## adsorbed IrF6 on Ir(111) with preadsorbed CO at 5.8 per nm², 1.03 nm² cell
rev-vdW-DF2 results
remark: this method missed its lab check on clean surfaces; it binds differently on the clean surface
ΔE_ads relative to the clean surface (positive = weaker adsorption): 0.06 eV

## Al(C2H5)3 surface species on the mixed Al–Sc termination of Al3Sc(111) with cyclopentadienyl (Cp) preadsorbed at an areal density of 2.5 nm⁻², 2.03 nm² cell
optB88-vdW//rev-vdW-DF2 results
remark: the same calculation in rev-vdW-DF2 missed its lab check on clean surfaces; the surface itself rearranges; the clean surface's cell may differ in width
ΔE_ads relative to the clean surface (positive = weaker adsorption): 0.30 eV

## NH2 adsorbed on Ru(10-15) precovered with 1.2 dmbd per nm², 1.69 nm² cell, dmbd: 2,3-dimethylbutadiene
RPBE//rev-vdW-DF2 results
remark: the same calculation in rev-vdW-DF2 missed its lab check on clean surfaces; the clean surface's cell may differ in width
ΔE_ads relative to the clean surface (positive = weaker adsorption): 0.04 eV

## SiH2I2 adsorbed on Ni/Si-terminated NiSi(111) precovered with 6.9 Cl per nm², 1.16 nm² cell
RPBE//rev-vdW-DF2 results
remark: the same calculation in rev-vdW-DF2 missed its lab check on clean surfaces; it may split as it lands; an adsorbed state may be short-lived; it binds differently on the clean surface
ΔE_ads relative to the clean surface (positive = weaker adsorption): 0.10 eV

## Co(acac)2 adsorbed on Co/Si-terminated CoSi(100) precovered with 1.9 acac per nm², 1.56 nm² cell, acac: acetylacetonate
rev-vdW-DF2 results
remark: this method missed its lab check on clean surfaces; it binds differently on the clean surface
ΔE_ads relative to the clean surface (positive = weaker adsorption): 1.90 eV

## Si3H8 adsorbed on Si-terminated CoSi2(111) precovered with 4.0 (Cp) per nm², 1.49 nm² cell
r2SCAN+rVV10//rev-vdW-DF2 results
remark: the same calculation in rev-vdW-DF2 missed its lab check on clean surfaces; the layer has a lower arrangement that the search missed; the clean surface's cell may differ in width
ΔE_ads relative to the clean surface (positive = weaker adsorption): -0.19 eV

## H2 adsorbed on Mo(110) precovered with 1.7 PhMe per nm², 1.75 nm² cell
r2SCAN+rVV10//rev-vdW-DF2 results
remark: the same calculation in rev-vdW-DF2 missed its lab check on clean surfaces; it may split as it lands; the search may have missed a lower arrangement of the layer; the clean surface's cell may differ in width
ΔE_ads relative to the clean surface (positive = weaker adsorption): 0.06 eV

## atomic H adsorbed on Rh(111) precovered with 1.3 hfac per nm², 1.57 nm² cell, hfac: hexafluoroacetylacetonate
rev-vdW-DF2 results
remark: this method missed its lab check on clean surfaces; the clean surface's cell may differ in width
ΔE_ads relative to the clean surface (positive = weaker adsorption): 0.02 eV

## Ti(N(CH3)2)4 adsorbed on Si-terminated C54-TiSi2(111) precovered with 3.9 N(CH3)2 per nm², 1.82 nm² cell
optB88-vdW//rev-vdW-DF2 results
remark: the same calculation in rev-vdW-DF2 missed its lab check on clean surfaces; the search may have missed a lower arrangement of the layer; it binds differently on the clean surface
ΔE_ads relative to the clean surface (positive = weaker adsorption): 1.12 eV

## AlH(CH3)2 on Al/Ni-terminated NiAl(110) with preadsorbed acac (2.4 nm⁻²), 1.64 nm² cell, acac: acetylacetonate
RPBE//rev-vdW-DF2 results
remark: the same calculation in rev-vdW-DF2 missed its lab check on clean surfaces; an adsorbed state may be short-lived; the clean surface's cell may differ in width
ΔE_ads relative to the clean surface (positive = weaker adsorption): 0.72 eV

## Si3H8 on Si-terminated NbSi2(10-12) with 9.1 Cl atoms per nm² preadsorbed, 1.53 nm² cell
r2SCAN+rVV10//rev-vdW-DF2 results
remark: the same calculation in rev-vdW-DF2 missed its lab check on clean surfaces; the surface itself rearranges; an adsorbed state may be short-lived; it may split as it lands; the layer has a lower arrangement that the search missed; the search may have missed a lower arrangement of the layer; may include a further rebuilding of the surface; it binds differently on the clean surface
ΔE_ads relative to the clean surface (positive = weaker adsorption): 1.11 eV

## Si3H8 on Si-terminated Mo3Si(110) with 5.9 I atoms per nm² preadsorbed, 1.35 nm² cell
r2SCAN+rVV10//rev-vdW-DF2 results
remark: the same calculation in rev-vdW-DF2 missed its lab check on clean surfaces; it may split as it lands; it binds differently on the clean surface
ΔE_ads relative to the clean surface (positive = weaker adsorption): 1.87 eV

## TiCl4 adsorbed on Al-terminated γ-TiAl(110) precovered with 6.6 C2H5 per nm², 1.37 nm² cell
RPBE//rev-vdW-DF2 results
remark: the same calculation in rev-vdW-DF2 missed its lab check on clean surfaces; the surface itself rearranges; may include the slab's own magnetism; the program warned about an electronic state; an adsorbed state may be short-lived; may include a further rebuilding of the surface; it binds differently on the clean surface
ΔE_ads relative to the clean surface (positive = weaker adsorption): 1.45 eV

## CH* on Si-terminated tetragonal WSi2(112) with Cl* preadsorbed at 4.8 nm⁻², 1.24 nm² cell
RPBE//rev-vdW-DF2 results
remark: the same calculation in rev-vdW-DF2 missed its lab check on clean surfaces; the surface itself rearranges
ΔE_ads relative to the clean surface (positive = weaker adsorption): 0.21 eV

## H2* on Si-terminated PtSi(011) (b < a < c) at a preadsorbed Pt coverage of 12.7 nm⁻², 1.58 nm² cell
r2SCAN+rVV10//rev-vdW-DF2 results
remark: the same calculation in rev-vdW-DF2 missed its lab check on clean surfaces; the surface itself rearranges; the layer rearranges into a lower form than its reference; it may split as it lands; an adsorbed state may be short-lived; the layer is metastable; it binds differently on the clean surface
ΔE_ads relative to the clean surface (positive = weaker adsorption): -0.27 eV

## MoO2Cl2 on the Si-terminated (112) surface of tetragonal MoSi2 bearing 6.5 CH3 species per nm², 1.24 nm² cell
optB88-vdW//rev-vdW-DF2 results
remark: the same calculation in rev-vdW-DF2 missed its lab check on clean surfaces; the surface itself rearranges; the layer rearranges into a higher form than its reference, and a lower one may exist; it may split as it lands; an adsorbed state may be short-lived; the layer has a lower arrangement that the search missed; may include a further rebuilding of the surface
ΔE_ads relative to the clean surface (positive = weaker adsorption): 0.35 eV

## SiH3SiH2 adsorbed on Si-terminated IrSi(011) (axes b < a < c) precovered with 5.1 F per nm², 1.57 nm² cell
r2SCAN+rVV10//rev-vdW-DF2 results
remark: the same calculation in rev-vdW-DF2 missed its lab check on clean surfaces; a bond is so stretched that an adsorbate may be little more than its pieces; an adsorbate has partly split
ΔE_ads relative to the clean surface (positive = weaker adsorption): 0.08 eV

## SiH2Cl2 adsorbed on Si-terminated MnP-type RhSi(011) (axes b < a < c) precovered with 12.6 Si per nm², 1.58 nm² cell
rev-vdW-DF2 results
remark: this method missed its lab check on clean surfaces; an adsorbed state may be short-lived; the search may have missed a lower arrangement of the layer
ΔE_ads relative to the clean surface (positive = weaker adsorption): 0.05 eV

## SiH3SiHSiH3 adsorbate on RuSi(110) in the CsCl structure, terminated by both Ru and Si, carrying 14.4 preadsorbed Si per nm², 0.97 nm² cell
optB88-vdW//rev-vdW-DF2 results
remark: the same calculation in rev-vdW-DF2 missed its lab check on clean surfaces; the surface itself rearranges; a bond is so stretched that an adsorbate may be little more than its pieces; an adsorbed state may be short-lived; the clean surface was searched harder than the layer
ΔE_ads relative to the clean surface (positive = weaker adsorption): 1.80 eV